DFT results

With DFT (PBEsol), we obtain for zirconium oxide (ZrO₂) (P2₁/c) (baddeleyite form, lattice parameters a < b < c, monoclinic angle β = 99°, under (011)[100] shear stress only) (remark: not checked against measurements; the functionals may not fail in the same way; the crystal gives way abruptly) an engineering shear strain γm corresponding to the stress maximum of 15.8 %.
Calculations on molybdenum silicide (Mo₃Si) (Pm3̄n) (Cr₃Si-type, (011)[100] shear, other stress components relaxed) with DFT (PBEsol) (remark: not checked against measurements; in r2SCAN an instability sets in before the peak) yield an engineering shear strain γm corresponding to the stress maximum of 28 %.
With DFT (PBEsol), we obtain for beryllium oxide (BeO) (P6₃mc) (wurtzite phase, under pure shear stress on the (101̄0) plane in the [1̄21̄0] direction) (remark: not checked against measurements) an engineering shear strain γm corresponding to the stress maximum of 28 %.
Calculations on titanium nitride (TiN) (Fm3̄m) ((111)[112̄] shear loading, all other σij = 0) with r2SCAN meta-GGA (remark: not checked against measurements; in r2SCAN an instability sets in before the peak) yield an engineering shear strain γm corresponding to the stress maximum of 45.5 %.
Calculations on molybdenum silicide (Mo₅Si₃) (I4/mcm) (W₅Si₃-type, (010)[001] shear, other stress components relaxed) with r2SCAN meta-GGA (remark: not checked against measurements) yield an engineering shear strain γm corresponding to the stress maximum of 24.5 %.
With DFT (PBEsol), we obtain for rhodium silicide (RhSi) (P2₁3) (B20 structure, relaxed shear on (001) along [100]) (remark: not checked against measurements) an engineering shear strain γm corresponding to the stress maximum of 15.8 %.
Calculations on aluminum arsenide (AlAs) (F4̄3m) ((001)[110] shear loading, all other σij = 0) with DFT (PBEsol) (remark: not checked against measurements) yield an engineering shear strain γm corresponding to the stress maximum of 29.9 %.
With RPBE, we obtain for niobium silicide (NbSi₂) (P6₂22) (C40 crystal, shear plane (112̄0), shear direction [0001], cell otherwise free to relax) (remark: not checked against measurements; in r2SCAN an instability sets in before the peak) an engineering shear strain γm corresponding to the stress maximum of 21 %.